DFT results

Crystal, Case, Theory, Remark, ²H NMR quadrupolar coupling parameter C_Q [MHz], Quadrupolar asymmetry parameter ηQ
amorphous InGaZnO4 cooled from the melt at 3 K/ps, "H atom (of a hydroxyl; nearest O at 0.975 and 2.13 Å; its O has Zn at 2.07 Å (which has 4 O), In at 2.22 Å (6 O), In at 2.29 Å (6 O)) at interstitial H (charge -1; as a hydroxyl; nearest metals Zn at 2.3 Å, Zn at 2.5 Å, In at 2.6 Å, In at 2.6 Å and Ga at 3.0 Å)", HSE06 on r²SCAN geometries, "such values missed their lab check, which had only other elements; a learned potential made the glass; it may ionize in a larger cell; metals trap two of the electrons, and in HSE06 such forms are almost never as stable as charge +1", 0.275, 0.01